Computed values

formula & case & method & remark & stable charge with the Fermi level at the VBM of amorphous HfO2 [e] & stable charge with the Fermi level at the CBM of amorphous HfO2 [e] \\
\hline
V_O + F near the interface of a-HfO$_2$ on a-SiO$_2$ & depth in a-SiO$_2$ = 1.5 Å, relative to interface 1 & TASK & one site in one model; shallow levels aren't counted & 1 & -1 \\